Computed values

## tetragonal In4SbSe3 (space group I4/mmm), (100) surface, slab thickness = 11.8 Å
r2SCAN+D3(BJ) results
surface energy: 0.44 J/m²

## monoclinic K2CdSbH (space group P21/m), (100) surface, slab thickness = 7.1 Å
r2SCAN results
surface energy: 0.16 J/m²

## MgY6Ru5 (space group Immm), (001) surface, 21.6 Å film
r2SCAN results
surface energy: 1.67 J/m²

## monoclinic V2Se3 (space group Cm), (010) surface, slab thickness = 15.5 Å
MACE-MPA-0 (machine-learned potential) results
surface energy: 0.18 J/m²

## rhombohedral Ca2BiS (space group R-3m), (11-20) surface, slab thickness = 8.0 Å
PBEsol results
surface energy: 0.73 J/m²

## MgCdSe2 (space group Cm), (010) surface, 8.5 Å film
r2SCAN results
surface energy: 0.44 J/m²

## UWC2 (space group Pnma), (001) surface, 5.5 Å film
PBEsol+SOC results
remark: doubtful: it includes the strain energy of another functional's geometry
surface energy: 3.41 J/m²

## tetragonal Zr2NbAu (space group P4/mmm), (110) surface, slab thickness = 9.7 Å
rev-vdW-DF2 results
remark: doubtful: it includes the strain energy of another functional's geometry
surface energy: 1.88 J/m²